r2SCAN predicts that an O atom (bonded to 1 In, 1 Ga and 2 Zn; 2.96 Å from the defect) at an O vacancy holding one H (charge -1; as H on metal; the missing O was bonded to 1 Ga and 3 Zn; nearest metals Zn at 2.0 Å, Ga at 2.2 Å, Zn at 2.5 Å, Zn at 2.5 Å and Zn at 2.7 Å) in amorphous InGaZnO4 of low density (5.53 g/cm³) (remark: such values missed their lab check; a learned potential made the glass; it may ionize in a larger cell; metals trap two of the electrons, and in HSE06 such forms are almost never as stable as charge +1) has a nuclear quadrupole coupling constant C_Q of ¹⁷O of 2.58 MHz and an EFG tensor asymmetry of 0.20.